compound & symmetry & functional & result \\
\hline
Rb$_2$Ge$_2$PAs & No. 156 & SOGGA11 & elastic stiffness c33 56.47 GPa; elastic stiffness c44 14.83 GPa; Poisson's ratio from the Hill-averaged bulk and shear moduli 0.238; polycrystalline P-wave velocity 3.735 km s⁻¹; transverse acoustic velocity v$_T$ in polycrystalline form 2.191 km s⁻¹; θ$_D$ from the mean sound velocity 234.3 K \\
Mo$_3$Al$_4$ & No. 139 & r2SCAN & elastic stiffness c33 255.6 GPa; elastic stiffness c44 121.1 GPa; Poisson's ratio from the Hill-averaged bulk and shear moduli 0.307 \\